Computed values

Crystal; Space group; Method; Density of states within about 0.4 eV of the Fermi level [states/eV per atom]; Drude plasma energy (mean over directions) [eV]; Resistivity times mean free path, ρλ (mean over directions) [10⁻¹⁶ Ω m²]; Energy of mixing from K and Ba in the Im-3m structure [meV/atom]
KBa; Pm-3m; PBEsol; 1.470; 2.916; 25.46; 164.3